Computed values

crystal; case; method; remark; result
the transition state for diffusion of F into the Si-terminated ZrSi2(021) surface; axes c < a < b, 1.6 F atoms/nm², between its most stable site up to 2.58 Å deep and that 2.58 to 5.16 Å deep; rev-vdW-DF2; the saddle leads to a state with a displaced host atom; "vibrational frequency of F in the fixed host (lower of two modes across the path) 193 cm⁻¹; vibrational frequency of F in the fixed host (higher of two modes across the path) 509 cm⁻¹"
additional F atom in a-Ru₈₀P₂₀; in one cell, at the highest saddle of the easiest endless path, with nearby atoms Ru 2.09, Ru 2.16, Ru 2.19, Ru 2.24 Å away; r2SCAN; "a learned potential made the glass; no mode is imaginary here, as the unstable one also moves the host"; "vibrational frequency of F in the fixed host (lowest of three modes) 191 cm⁻¹; vibrational frequency of F in the fixed host (middle of three modes) 315 cm⁻¹; vibrational frequency of F in the fixed host (highest of three modes) 453 cm⁻¹"